First-principles data

When the ErRbTe2 (10-14) surface (R-3m) is calculated with the study of adsorption in HSE06+D4 (starting from r²SCAN+rVV10's structures), the ΔE_ads(CO) at the HSE06-D4 level is -0.67 eV.